Ge₂BiSbTe₅ in Cm by optB88-vdW (remark: doubtful: it includes the strain energy of another functional's geometry) → energy of mixing from Ge2Sb2Te5 and Ge2Bi2Te5 in the Cm structure 2.225 meV/atom